1. Cl3 Fe1 K1 (001) in #62, 14.2 Å film: DFT (PBEsol) CBM depth below vacuum 4.04 eV
2. corundum-type gallium oxide (0001), 9.1 Å film: HSE06@PBE CBM depth below vacuum 3.90 eV [experiment: Ga2O3 (β): electron affinity 4 eV (bulk)]
3. ordered Cs0.5Rb0.5I (11-20) in #166, 13.5 Å film: PBE+D4 CBM depth below vacuum 1.78 eV
4. ordered W0.5Mo0.5SO, 2D form: PBEsol+U CBM depth below vacuum 4.37 eV